First-principles data

r2SCAN + Boltzmann transport with a constant relaxation time gives Mg3Pt (P63/mmc) (cell and coordinates from the r²SCAN meta-GGA) (remark: this method missed its lab check on Hall coefficients for a constant mean free path; a component's sign depends on the scattering that is assumed) an ordinary weak-field Hall coefficient at 295 K (negative if electron-like) (field along a) of 0.876 ×10⁻¹⁰ m³/C, an ordinary weak-field Hall coefficient at 295 K (negative if electron-like) (field along c) of 2.52 ×10⁻¹⁰ m³/C and an ordinary weak-field Hall coefficient at 295 K (negative if electron-like) (averaged over directions) of 1.42 ×10⁻¹⁰ m³/C.
PBEsol + Boltzmann transport with a constant relaxation time predicts that Li4Sr3Sb4 (Immm) (r2SCAN structure, axes a < b < c) (remark: the same calculation in r2SCAN missed its lab check on Hall coefficients for a constant mean free path; without dispersion, so weakly bound layers or chains may lie too far apart; a component's sign depends on the scattering that is assumed; so anisotropic that a polycrystal's value can lie far from the mean) has an ordinary weak-field Hall coefficient at 295 K (negative if electron-like) (field along a) of 32.8 ×10⁻¹⁰ m³/C, an ordinary weak-field Hall coefficient at 295 K (negative if electron-like) (field along b) of 91.7 ×10⁻¹⁰ m³/C, an ordinary weak-field Hall coefficient at 295 K (negative if electron-like) (field along c) of 14.2 ×10⁻¹⁰ m³/C and an ordinary weak-field Hall coefficient at 295 K (negative if electron-like) (averaged over directions) of 46.3 ×10⁻¹⁰ m³/C.
r2SCAN + Boltzmann transport with a constant mean free path predicts that CoGe2Lu (Cmcm) (DFT-r2SCAN optimised structure, a_0 < c_0 < b_0) (remark: this method missed its lab check; so anisotropic that a polycrystal's value can lie far from the mean) has an ordinary weak-field Hall coefficient at 295 K (negative if electron-like) (field along a) of 2.82 ×10⁻¹⁰ m³/C, an ordinary weak-field Hall coefficient at 295 K (negative if electron-like) (field along b) of 0.220 ×10⁻¹⁰ m³/C, an ordinary weak-field Hall coefficient at 295 K (negative if electron-like) (field along c) of 2.12 ×10⁻¹⁰ m³/C and an ordinary weak-field Hall coefficient at 295 K (negative if electron-like) (averaged over directions) of 1.72 ×10⁻¹⁰ m³/C.
LAK + Boltzmann transport with a constant relaxation time gives Li5Na2Sn4 (R-3m) (cell and coordinates from the r²SCAN meta-GGA) (remark: the same calculation in r2SCAN missed its lab check on Hall coefficients for a constant mean free path; so anisotropic that a polycrystal's value can lie far from the mean; numerically unsure, as it hardly conducts in one direction) an ordinary weak-field Hall coefficient at 295 K (negative if electron-like) (field along a) of -1.98 ×10⁻¹⁰ m³/C, an ordinary weak-field Hall coefficient at 295 K (negative if electron-like) (field along c) of -1.98 ×10⁻¹⁰ m³/C and an ordinary weak-field Hall coefficient at 295 K (negative if electron-like) (averaged over directions) of -1.98 ×10⁻¹⁰ m³/C.
RPBE + Boltzmann transport with electron-phonon scattering predicts that InLi2Pt (F-43m) (remark: the same calculation in r2SCAN missed its lab check on Hall coefficients for a constant mean free path) has an ordinary weak-field Hall coefficient at 295 K (negative if electron-like) of 0.993 ×10⁻¹⁰ m³/C and a phonon-limited Hall mobility at 295 K of 9.4 cm²/(V s).
LAK + Boltzmann transport with a constant relaxation time predicts that niobium tetratelluride (P4/mcc) (cell and coordinates from the r²SCAN meta-GGA) (remark: the same calculation in r2SCAN missed its lab check on Hall coefficients for a constant mean free path; without dispersion, so weakly bound layers or chains may lie too far apart; so anisotropic that a polycrystal's value can lie far from the mean) has an ordinary weak-field Hall coefficient at 295 K (negative if electron-like) (field along a) of -6.82 ×10⁻¹⁰ m³/C, an ordinary weak-field Hall coefficient at 295 K (negative if electron-like) (field along c) of -41.6 ×10⁻¹⁰ m³/C and an ordinary weak-field Hall coefficient at 295 K (negative if electron-like) (averaged over directions) of -18.4 ×10⁻¹⁰ m³/C.
PBEsol + Boltzmann transport with a constant mean free path predicts that La3Pd4 (R-3) (cell and coordinates from the r²SCAN meta-GGA) (remark: the same calculation in r2SCAN missed its lab check; the mean Hall coefficient's sign depends on the scattering that is assumed; so anisotropic that a polycrystal's value can lie far from the mean) has an ordinary weak-field Hall coefficient at 295 K (negative if electron-like) (field along a) of -1.51 ×10⁻¹⁰ m³/C, an ordinary weak-field Hall coefficient at 295 K (negative if electron-like) (field along c) of 1.06 ×10⁻¹⁰ m³/C and an ordinary weak-field Hall coefficient at 295 K (negative if electron-like) (averaged over directions) of -0.655 ×10⁻¹⁰ m³/C.
r2SCAN + Boltzmann transport with a constant mean free path gives L21 AlCu2Sc (cell and coordinates from the r²SCAN meta-GGA) (remark: this method missed its lab check) an ordinary weak-field Hall coefficient at 295 K (negative if electron-like) of 2.72 ×10⁻¹⁰ m³/C.
LAK + Boltzmann transport with a constant relaxation time predicts that P2Pd15 (R-3) (cell and coordinates from the r²SCAN meta-GGA) (remark: the same calculation in r2SCAN missed its lab check on Hall coefficients for a constant mean free path; the mean Hall coefficient's sign depends on the scattering that is assumed) has an ordinary weak-field Hall coefficient at 295 K (negative if electron-like) (field along a) of -7.30 ×10⁻¹⁰ m³/C, an ordinary weak-field Hall coefficient at 295 K (negative if electron-like) (field along c) of -4.78 ×10⁻¹⁰ m³/C and an ordinary weak-field Hall coefficient at 295 K (negative if electron-like) (averaged over directions) of -6.46 ×10⁻¹⁰ m³/C.
r2SCAN + Boltzmann transport with a constant relaxation time gives PtCd (P4/mmm) (r2SCAN structure) (remark: this method missed its lab check on Hall coefficients for a constant mean free path; the mean Hall coefficient's sign depends on the scattering that is assumed) an ordinary weak-field Hall coefficient at 295 K (negative if electron-like) (field along a) of -0.456 ×10⁻¹⁰ m³/C, an ordinary weak-field Hall coefficient at 295 K (negative if electron-like) (field along c) of 1.18 ×10⁻¹⁰ m³/C and an ordinary weak-field Hall coefficient at 295 K (negative if electron-like) (averaged over directions) of 0.088 ×10⁻¹⁰ m³/C.
LAK + Boltzmann transport with a constant relaxation time predicts that C36 NbZn2 (cell and coordinates from the r²SCAN meta-GGA) (remark: the same calculation in r2SCAN missed its lab check on Hall coefficients for a constant mean free path; the mean Hall coefficient's sign depends on the scattering that is assumed) has an ordinary weak-field Hall coefficient at 295 K (negative if electron-like) (field along a) of 0.241 ×10⁻¹⁰ m³/C, an ordinary weak-field Hall coefficient at 295 K (negative if electron-like) (field along c) of -8.89 ×10⁻¹⁰ m³/C and an ordinary weak-field Hall coefficient at 295 K (negative if electron-like) (averaged over directions) of -2.81 ×10⁻¹⁰ m³/C.
LAK + Boltzmann transport with a constant mean free path gives Lu6MoSb2 (P-62m) (cell and coordinates from the r²SCAN meta-GGA) (remark: the same calculation in r2SCAN missed its lab check; without dispersion, so weakly bound layers or chains may lie too far apart; a component's sign depends on the scattering that is assumed; so anisotropic that a polycrystal's value can lie far from the mean) an ordinary weak-field Hall coefficient at 295 K (negative if electron-like) (field along a) of -66.2 ×10⁻¹⁰ m³/C, an ordinary weak-field Hall coefficient at 295 K (negative if electron-like) (field along c) of 33.3 ×10⁻¹⁰ m³/C and an ordinary weak-field Hall coefficient at 295 K (negative if electron-like) (averaged over directions) of -33.0 ×10⁻¹⁰ m³/C.
HSE06 + Boltzmann transport with a constant relaxation time predicts that B2Mo2Ta (P4/mbm) (cell and coordinates from the r²SCAN meta-GGA) (remark: the same calculation in r2SCAN missed its lab check on Hall coefficients for a constant mean free path) has an ordinary weak-field Hall coefficient at 295 K (negative if electron-like) (field along a) of -2.93 ×10⁻¹⁰ m³/C, an ordinary weak-field Hall coefficient at 295 K (negative if electron-like) (field along c) of -4.23 ×10⁻¹⁰ m³/C and an ordinary weak-field Hall coefficient at 295 K (negative if electron-like) (averaged over directions) of -3.36 ×10⁻¹⁰ m³/C.
r2SCAN + Boltzmann transport with a constant relaxation time predicts that B2Ir5Sc2Si (P4/mbm) (cell and coordinates from the r²SCAN meta-GGA) (remark: this method missed its lab check on Hall coefficients for a constant mean free path; so anisotropic that a polycrystal's value can lie far from the mean) has an ordinary weak-field Hall coefficient at 295 K (negative if electron-like) (field along a) of -1.74 ×10⁻¹⁰ m³/C, an ordinary weak-field Hall coefficient at 295 K (negative if electron-like) (field along c) of -24.9 ×10⁻¹⁰ m³/C and an ordinary weak-field Hall coefficient at 295 K (negative if electron-like) (averaged over directions) of -9.45 ×10⁻¹⁰ m³/C.
r2SCAN + Boltzmann transport with a constant mean free path gives LaOs2Si2 (I4/mmm) (r2SCAN structure) (remark: this method missed its lab check; so anisotropic that a polycrystal's value can lie far from the mean) an ordinary weak-field Hall coefficient at 295 K (negative if electron-like) (field along a) of 3.20 ×10⁻¹⁰ m³/C, an ordinary weak-field Hall coefficient at 295 K (negative if electron-like) (field along c) of 3.91 ×10⁻¹⁰ m³/C and an ordinary weak-field Hall coefficient at 295 K (negative if electron-like) (averaged over directions) of 3.43 ×10⁻¹⁰ m³/C.
PBEsol + Boltzmann transport with a constant mean free path predicts that Cl2Cu4La5O4P4 (I4/mmm) (cell and coordinates from the r²SCAN meta-GGA) (remark: the same calculation in r2SCAN missed its lab check; a component's sign depends on the scattering that is assumed; may not be converged; so anisotropic that a polycrystal's value can lie far from the mean; numerically unsure, as it hardly conducts in one direction) has an ordinary weak-field Hall coefficient at 295 K (negative if electron-like) (field along a) of 72.5 ×10⁻¹⁰ m³/C, an ordinary weak-field Hall coefficient at 295 K (negative if electron-like) (field along c) of 6.55 ×10⁻¹⁰ m³/C and an ordinary weak-field Hall coefficient at 295 K (negative if electron-like) (averaged over directions) of 50.5 ×10⁻¹⁰ m³/C.
RPBE + Boltzmann transport with electron-phonon scattering gives B2 IrSc (remark: the same calculation in r2SCAN missed its lab check on Hall coefficients for a constant mean free path; may not be converged) an ordinary weak-field Hall coefficient at 295 K (negative if electron-like) of 2.31 ×10⁻¹⁰ m³/C and a phonon-limited Hall mobility at 295 K of 68 cm²/(V s).
PBEsol + Boltzmann transport with a constant relaxation time gives Rh3Te4 (C2/m) (structure optimized with r2SCAN, axes chosen so that a > c > b) (remark: the same calculation in r2SCAN missed its lab check on Hall coefficients for a constant mean free path; a component's sign depends on the scattering that is assumed) an ordinary weak-field Hall coefficient at 295 K (negative if electron-like) (averaged over directions) of 2.32 ×10⁻¹⁰ m³/C.
r2SCAN + Boltzmann transport with a constant relaxation time predicts that AlHfPt (P-62m) (cell and coordinates from the r²SCAN meta-GGA) (remark: this method missed its lab check on Hall coefficients for a constant mean free path; so anisotropic that a polycrystal's value can lie far from the mean) has an ordinary weak-field Hall coefficient at 295 K (negative if electron-like) (field along a) of 6.13 ×10⁻¹⁰ m³/C, an ordinary weak-field Hall coefficient at 295 K (negative if electron-like) (field along c) of 11.5 ×10⁻¹⁰ m³/C and an ordinary weak-field Hall coefficient at 295 K (negative if electron-like) (averaged over directions) of 7.93 ×10⁻¹⁰ m³/C.
LAK + Boltzmann transport with a constant mean free path predicts that Au2Nb (P6/mmm) (cell and coordinates from the r²SCAN meta-GGA) (remark: the same calculation in r2SCAN missed its lab check; the lattice has imaginary phonons at 295 K in one or more functionals; a component's sign depends on the scattering that is assumed; so anisotropic that a polycrystal's value can lie far from the mean) has an ordinary weak-field Hall coefficient at 295 K (negative if electron-like) (field along a) of -0.290 ×10⁻¹⁰ m³/C, an ordinary weak-field Hall coefficient at 295 K (negative if electron-like) (field along c) of 14.1 ×10⁻¹⁰ m³/C and an ordinary weak-field Hall coefficient at 295 K (negative if electron-like) (averaged over directions) of 4.51 ×10⁻¹⁰ m³/C.
HSE06 + Boltzmann transport with a constant relaxation time predicts that CNb2S MAX phase (P63/mmc) (cell and coordinates from the r²SCAN meta-GGA) (remark: the same calculation in r2SCAN missed its lab check on Hall coefficients for a constant mean free path; a component's sign depends on the scattering that is assumed; so anisotropic that a polycrystal's value can lie far from the mean) has an ordinary weak-field Hall coefficient at 295 K (negative if electron-like) (field along a) of 0.350 ×10⁻¹⁰ m³/C, an ordinary weak-field Hall coefficient at 295 K (negative if electron-like) (field along c) of 1.34 ×10⁻¹⁰ m³/C and an ordinary weak-field Hall coefficient at 295 K (negative if electron-like) (averaged over directions) of 0.682 ×10⁻¹⁰ m³/C.
LAK + Boltzmann transport with a constant relaxation time predicts that In2PdSr (Cmcm) (DFT-r2SCAN optimised structure, a_0 < c_0 < b_0) (remark: the same calculation in r2SCAN missed its lab check on Hall coefficients for a constant mean free path) has an ordinary weak-field Hall coefficient at 295 K (negative if electron-like) (field along a) of -1.15 ×10⁻¹⁰ m³/C, an ordinary weak-field Hall coefficient at 295 K (negative if electron-like) (field along b) of 6.56 ×10⁻¹⁰ m³/C, an ordinary weak-field Hall coefficient at 295 K (negative if electron-like) (field along c) of 2.41 ×10⁻¹⁰ m³/C and an ordinary weak-field Hall coefficient at 295 K (negative if electron-like) (averaged over directions) of 2.61 ×10⁻¹⁰ m³/C.
LAK + Boltzmann transport with a constant mean free path gives Sb4Ta5 (I4/m) (cell and coordinates from the r²SCAN meta-GGA) (remark: the same calculation in r2SCAN missed its lab check; a component's sign depends on the scattering that is assumed) an ordinary weak-field Hall coefficient at 295 K (negative if electron-like) (field along a) of 1.51 ×10⁻¹⁰ m³/C, an ordinary weak-field Hall coefficient at 295 K (negative if electron-like) (field along c) of -15.8 ×10⁻¹⁰ m³/C and an ordinary weak-field Hall coefficient at 295 K (negative if electron-like) (averaged over directions) of -4.25 ×10⁻¹⁰ m³/C.
PBEsol + Boltzmann transport with a constant relaxation time gives LaPd3S4 (Pm-3n) (cell and coordinates from the r²SCAN meta-GGA) (remark: the same calculation in r2SCAN missed its lab check on Hall coefficients for a constant mean free path; the mean Hall coefficient's sign depends on the scattering that is assumed) an ordinary weak-field Hall coefficient at 295 K (negative if electron-like) of -6.94 ×10⁻¹⁰ m³/C.
PBEsol + Boltzmann transport with a constant mean free path gives B4La2Ni5 (C2/m) (structure optimized with r2SCAN, axes chosen so that a > c > b) (remark: the same calculation in r2SCAN missed its lab check; so anisotropic that a polycrystal's value can lie far from the mean) an ordinary weak-field Hall coefficient at 295 K (negative if electron-like) (averaged over directions) of -0.218 ×10⁻¹⁰ m³/C.
r2SCAN with spin–orbit coupling + Boltzmann transport with a constant relaxation time predicts that GeSbZr (P4/nmm) (cell and coordinates from the r²SCAN meta-GGA) (remark: the same calculation in r2SCAN missed its lab check on Hall coefficients for a constant mean free path; a component's sign depends on the scattering that is assumed; so anisotropic that a polycrystal's value can lie far from the mean) has an ordinary weak-field Hall coefficient at 295 K (negative if electron-like) (field along a) of -2.08 ×10⁻¹⁰ m³/C, an ordinary weak-field Hall coefficient at 295 K (negative if electron-like) (field along c) of 2.81 ×10⁻¹⁰ m³/C and an ordinary weak-field Hall coefficient at 295 K (negative if electron-like) (averaged over directions) of -0.448 ×10⁻¹⁰ m³/C.
LAK + Boltzmann transport with a constant relaxation time gives Mg3Ni2Ti (Fd-3m) (cell and coordinates from the r²SCAN meta-GGA) (remark: the same calculation in r2SCAN missed its lab check on Hall coefficients for a constant mean free path) an ordinary weak-field Hall coefficient at 295 K (negative if electron-like) of 3.55 ×10⁻¹⁰ m³/C.
r2SCAN + Boltzmann transport with a constant mean free path predicts that yuanjiangite (AuSn) (cell and coordinates from the r²SCAN meta-GGA) (remark: this method missed its lab check) has an ordinary weak-field Hall coefficient at 295 K (negative if electron-like) (field along a) of -1.26 ×10⁻¹⁰ m³/C, an ordinary weak-field Hall coefficient at 295 K (negative if electron-like) (field along c) of -2.13 ×10⁻¹⁰ m³/C and an ordinary weak-field Hall coefficient at 295 K (negative if electron-like) (averaged over directions) of -1.55 ×10⁻¹⁰ m³/C.
r2SCAN with spin–orbit coupling + Boltzmann transport with a constant relaxation time gives PtSSb (P213) (cell and coordinates from the r²SCAN meta-GGA) (remark: the same calculation in r2SCAN missed its lab check on Hall coefficients for a constant mean free path; the mean Hall coefficient's sign depends on the scattering that is assumed) an ordinary weak-field Hall coefficient at 295 K (negative if electron-like) of -9.22 ×10⁻¹⁰ m³/C.
r2SCAN with spin–orbit coupling + Boltzmann transport with a constant relaxation time gives NbNiB2 (Pnma) (r2SCAN structure, axes b < a < c) (remark: the same calculation in r2SCAN missed its lab check on Hall coefficients for a constant mean free path; so anisotropic that a polycrystal's value can lie far from the mean) an ordinary weak-field Hall coefficient at 295 K (negative if electron-like) (field along a) of -10.9 ×10⁻¹⁰ m³/C, an ordinary weak-field Hall coefficient at 295 K (negative if electron-like) (field along b) of 4.11 ×10⁻¹⁰ m³/C, an ordinary weak-field Hall coefficient at 295 K (negative if electron-like) (field along c) of 0.439 ×10⁻¹⁰ m³/C and an ordinary weak-field Hall coefficient at 295 K (negative if electron-like) (averaged over directions) of -2.12 ×10⁻¹⁰ m³/C.
LAK + Boltzmann transport with a constant mean free path gives NiP2Ta (Pnma) (structure optimized with r2SCAN, axes chosen so that c > a > b) (remark: the same calculation in r2SCAN missed its lab check) an ordinary weak-field Hall coefficient at 295 K (negative if electron-like) (field along a) of 11.6 ×10⁻¹⁰ m³/C, an ordinary weak-field Hall coefficient at 295 K (negative if electron-like) (field along b) of 3.81 ×10⁻¹⁰ m³/C, an ordinary weak-field Hall coefficient at 295 K (negative if electron-like) (field along c) of 2.50 ×10⁻¹⁰ m³/C and an ordinary weak-field Hall coefficient at 295 K (negative if electron-like) (averaged over directions) of 5.97 ×10⁻¹⁰ m³/C.
PBEsol + Boltzmann transport with a constant mean free path gives Cd2Lu (P6/mmm) (cell and coordinates from the r²SCAN meta-GGA) (remark: the same calculation in r2SCAN missed its lab check; the lattice has imaginary phonons at 295 K in one or more functionals; the mean Hall coefficient's sign depends on the scattering that is assumed) an ordinary weak-field Hall coefficient at 295 K (negative if electron-like) (field along a) of -1.49 ×10⁻¹⁰ m³/C, an ordinary weak-field Hall coefficient at 295 K (negative if electron-like) (field along c) of 2.81 ×10⁻¹⁰ m³/C and an ordinary weak-field Hall coefficient at 295 K (negative if electron-like) (averaged over directions) of -0.060 ×10⁻¹⁰ m³/C.